Computed values

With PBEsol, we obtain for EuLa₂Ga₃ [P4/mmm] a crystal density of 7.023 g/cm^3, a mean NN distance of 3.189 Å, a lattice parameter along the a axis of 3.694 Å, a cell length c of 11.07 Å and an average distance from the Eu site to its 14 nearest neighbors of 3.384 Å.
Calculations on LiYOS [P4/nmm] with r2SCAN yield a crystal density of 3.823 g/cm^3, a mean NN distance of 2.316 Å, a lattice parameter along the a axis of 3.826 Å, a cell length c of 8.542 Å and an average distance from the Y site to its 4 nearest neighbors of 2.220 Å.
With HSE06, we obtain for CuAgHgSiTe₄ [I-4] a crystal density of 6.331 g/cm^3, a mean NN distance of 2.616 Å, a lattice parameter along the a axis of 6.255 Å, a cell length c of 12.21 Å, an average nearest-neighbor distance around Cu (CN = 4) of 2.593 Å and an average nearest-neighbor distance around Ag (CN = 4) of 2.772 Å.
With r2SCAN, we obtain for zinc-blende cupric oxide (+2.4% axial strain in the [110] direction) a crystal density of 5.935 g/cm^3, a mean NN distance of 1.934 Å, a minimum first-shell distance around Cu of 1.934 Å, a largest Cu–ligand distance in the first coordination shell of 1.935 Å and an average lateral strain of -1.107 %. In the lab, unstrained CuO (tenorite, C2/c) shows a density of 6.5 g/cm³.
With PBEsol, we obtain for PbCoCu2O4 [P4/mmm] a crystal density of 7.199 g/cm^3, a mean NN distance of 1.971 Å, a lattice parameter along the a axis of 5.481 Å, a cell length c of 3.510 Å and an average distance from the Pb site to its 8 nearest neighbors of 2.689 Å.
With HSE06, we obtain for PbSiO4 [P2221] a crystal density of 4.480 g/cm^3, a mean NN distance of 1.760 Å, a lattice parameter along the a axis of 5.277 Å, a length of lattice vector b of 8.581 Å, a cell length c of 4.900 Å and an average distance from the Pb site to its 4 nearest neighbors of 2.032 Å.
With r2SCAN, we obtain for ordered Sr₀.₅Ca₀.₅Br₂ [Cmmm] a crystal density of 3.396 g/cm^3, a mean NN distance of 2.929 Å, a lattice parameter along the a axis of 9.849 Å, a length of lattice vector b of 9.863 Å, a cell length c of 4.503 Å and an average distance from the Br site to its 3 nearest neighbors of 2.979 Å.
With r2SCAN, we obtain for Ti2Al3Ag3 [Pm] a crystal density of 6.320 g/cm^3, a lattice parameter along the a axis of 5.633 Å, a length of lattice vector b of 4.351 Å, a cell length c of 5.710 Å and a conventional unit-cell parameter β of 110.1 degrees.
Calculations on Hg₄Mg₃Se₂Te₅ [R3m] with r2SCAN yield a crystal density of 6.045 g/cm^3, a mean NN distance of 2.738 Å, a lattice parameter along the a axis of 4.536 Å, a cell length c of 77.30 Å and an average distance from the Mg site to its 4 nearest neighbors of 2.745 Å.
With r2SCAN, we obtain for Sr₂CaSe₃ [P-3m1] a crystal density of 4.266 g/cm^3, a mean NN distance of 3.067 Å, a lattice parameter along the a axis of 4.361 Å, a cell length c of 10.69 Å and an average distance from the Se site to its 6 nearest neighbors of 3.085 Å.
With HSE06, we obtain for zinc metastannate [Amm2] a crystal density of 4.583 g/cm^3, a mean NN distance of 1.961 Å, a lattice parameter along the a axis of 3.209 Å, a length of lattice vector b of 5.873 Å, a cell length c of 8.924 Å and an average distance from the Sn site to its 4 nearest neighbors of 1.947 Å.
With r2SCAN, we obtain for LaAgIn₂ [R3m] a crystal density of 7.868 g/cm^3, a mean NN distance of 3.196 Å, a lattice parameter along the a axis of 5.219 Å, a cell length c of 12.79 Å and an average distance from the La site to its 11 nearest neighbors of 3.331 Å.
Calculations on HgZn₂CdTe₄ [Pm] with HSE06 yield a crystal density of 6.188 g/cm^3, a mean NN distance of 2.702 Å, a lattice parameter along the a axis of 6.354 Å, a length of lattice vector b of 4.482 Å, a cell length c of 8.992 Å and a conventional unit-cell parameter β of 90.03 degrees.
Calculations on GeHfO₄ [P2₁/c] with r2SCAN yield a crystal density of 8.028 g/cm^3, a mean NN distance of 1.916 Å, a lattice parameter along the a axis of 5.499 Å, a length of lattice vector b of 4.644 Å, a cell length c of 5.489 Å and a conventional unit-cell parameter β of 111.6 degrees.
With r2SCAN, we obtain for Au₂AgPdIn₂ [P-4m2] a crystal density of 10.91 g/cm^3, a mean NN distance of 2.795 Å, a lattice parameter along the a axis of 4.086 Å, a cell length c of 7.640 Å and an average distance from the Pd site to its 8 nearest neighbors of 2.841 Å.
With r2SCAN, we obtain for Mo₃Co₂Ni [P-6m2] a crystal density of 9.788 g/cm^3, a mean NN distance of 2.628 Å, a lattice parameter along the a axis of 2.668 Å, a cell length c of 12.78 Å and an average distance from the Co site to its 12 nearest neighbors of 2.648 Å.